NbMoSSe3 [Pmm2, orthorhombic], Se_S^× defect, 24-atom cell, from the pure elements
functional: MACE-MPA-0 (machine-learned potential)
remark: doubtful: it includes the strain energy of another functional's geometry
formation energy: 0.32 eV

Ta-V-Mo compound TaVMo [P4/nmm, tetragonal]
functional: PBEsol
volume: 15.3 Å³ per atom

ordered TiCoCuGa0.5Al0.5 [P-4m2, tetragonal], V_Ti^× defect (site 1 of 2), 32-atom cell
functional: HSE06
density of states within about 0.4 eV of the Fermi level: 0.543 states/eV per atom

PbGe2Br6 [C2/m, monoclinic], isolated sheet, 1 layer
functional: r2SCAN
ionization energy: 6.81 eV

Y7Sc7Te2Se12 [R3], far pair
functional: r2SCAN
lattice constant a: 10.62 Å
lattice constant c: 19.64 Å
shortest distance between the two Te atoms: 6.843 Å

Sc-Fe-Al compound ScFeAl [Amm2, orthorhombic], V_Fe^× defect (site 1 of 3), 36-atom cell, from the pure elements
functional: r2SCAN
formation energy: 2.64 eV

B2 RhIn, Bi_Rh defect, 1 in 16
functional: TM
remark: doubtful: it includes the strain energy of another functional's geometry
substitution energy: 3.68 eV

ZrNi4P2 (zirconium nickel phosphide) [P4_2/mnm, tetragonal], (001) facet, 7.1 Å film
functional: r2SCAN
surface energy: 2.12 J/m²

Ti2SbTe2 [R-3m]
functional: HSE06+D3(BJ)
density of states within about 0.2 eV of the Fermi level: 0.440 states/eV per atom

Cu2TlAlS4 (copper thallium aluminum sulfide) [I-4, tetragonal]
functional: PBEsol
formation energy: -0.53 eV per atom

FrOsF6 (francium osmium fluoride) [R-3, rhombohedral]
functional: PBEsol
largest spin moment on one atom: 1.587 μB

Sc2S2Se [Immm, orthorhombic], Y_Sc defect, 1 in 18
functional: HSE06
lattice constant a: 3.774 Å
lattice constant b: 5.119 Å
lattice constant c: 11.95 Å
mean distance from the doped site to its 6 nearest neighbours: 2.711 Å
change in volume per atom: 1.175 %